Simulation summary

* a single Cu adatom at a close-packed step, with Zn in every second site of its edge, of Cu(100): transition-state theory on r²SCAN+rVV10 (remark: this method missed its lab check on barriers; the added element's arrangement is assumed) hopping rate per path along the step edge, at its foot, at 25 °C 580000 s⁻¹, hopping rate per path along the step edge, at its foot, at 100 °C 1.4e+07 s⁻¹, hopping rate per path along the step edge, at its foot, at 250 °C 4.9e+08 s⁻¹, hopping rate per path along the step edge, at its foot, at 400 °C 3.6e+09 s⁻¹
* single Mo adatom at a densely packed step edge of Ir(100): transition-state theory on PBEsol with r²SCAN+rVV10's prefactor (remark: the same calculation in r2SCAN+rVV10 missed its lab check on barriers) hopping rate per path along the step edge, at its foot, at 25 °C 1e-07 s⁻¹, hopping rate per path along the step edge, at its foot, at 100 °C 0.0010 s⁻¹, hopping rate per path along the step edge, at its foot, at 250 °C 35 s⁻¹, hopping rate per path along the step edge, at its foot, at 400 °C 12000 s⁻¹